{"formula": "Wulff shape of monoclinic (P21/c) HfO2", "case": "with water at a chemical potential of -1.0 eV from a free molecule's energy at 0 K, built from the faces (-101), (-111), (001), (010), (011), (100), (101), (110), (111)", "xc": "r2SCAN+rVV10", "remark": "not checked against measurements", "area share of the (011) faces [%]": 13, "area share of the (110) faces [%]": 23, "area share of the (101) faces [%]": 1}
{"formula": "Wulff shape of monoclinic (P21/c) ZrO2", "case": "with water at a chemical potential of -1.0 eV from a free molecule's energy at 0 K, built from the faces (-101), (-111), (001), (010), (011), (100), (101), (110), (111)", "xc": "r2SCAN+rVV10", "remark": "not checked against measurements", "area share of the (011) faces [%]": 14, "area share of the (110) faces [%]": 22, "area share of the (101) faces [%]": 0.0}